Computed values

compound & system & method & bond length R(Cr–OH) [Å] & r$_{min}$(Cr–O$_{water}$) [Å] & Cr–H2O bond length (max) [Å] \\
\hline
aqueous [Cr(OH)(H$_2$O)$_4$]⁺ ion & square pyramidal, quintet & B3LYP-D4/C-PCM with no outer waters & 1.938 & 2.090 & 2.430 \\
uncharged aqueous species [Cr(OH)$_2$(H$_2$O)$_3$] & square pyramidal, quintet & B3LYP-D4/C-PCM with no outer waters & 1.988 & 2.113 & 2.486 \\